First-principles data

Crystal, Symmetry, Functional, Remark, Enthalpy of mixing ΔH_mix from the P4/nmm end members ThAsTe and ThPTe [meV per atom]
tetragonal Th₂AsPTe₂, P4̄m2, LDA, doubtful: it includes the strain energy of another functional's geometry, 4.968